First-principles data

| Compound | Symmetry | Functional | Remark | Energy relative to the rutile structure [meV/atom] |
|---|---|---|---|---|
| cubic titanium(IV) oxide | Fm-3m, #225 | DFT-LDA | doubtful: it includes the strain energy of another functional's geometry | 210.8 |
| ruthenia | I41/amd, #141 | DFT-LDA | doubtful: it includes the strain energy of another functional's geometry | 239.3 |
| hafnium(IV) oxide | I41/amd, #141 | SevenNet-l3i5+D3(BJ) (machine-learned potential) | - | 381.7 |
| pyrite-type germanium(IV) oxide | - | DFT-LDA | - | 189.9 |